When the initial uptake of (2,4-dimethylpentadienyl)(ethylcyclopentadienyl)ruthenium after the inhibitor acetic acid (100 Pa; a full layer wherever it stays) on uncovered Ru(0001) compared with a SiOCH surrogate, methylated amorphous SiO$_2$ carrying 2.8 Si-bound CH$_3$ and 1.4 OH per nm² (precursor partial pressure 10 Pa) is calculated with transition-state theory on optB88-vdW//r2SCAN+rVV10 (no better than guessing on published processes) (remark: r2SCAN+rVV10 missed its lab check on sticking probabilities; first steps on ideal surfaces, not a film's selectivity; one patch of a glass that a learned potential made; the slab may have a lower form; this approach missed its lab check on selectivity; uptake on Ru(0001) is rough; uptake on SiOCH may be too low), the base-10 logarithm of the uptake rate on Ru(0001) relative to SiOCH at 150 °C is -27.1, the base-10 logarithm of the uptake rate on Ru(0001) relative to SiOCH at 250 °C is -23.0 and the base-10 logarithm of the uptake rate on Ru(0001) relative to SiOCH at 350 °C is -20.0.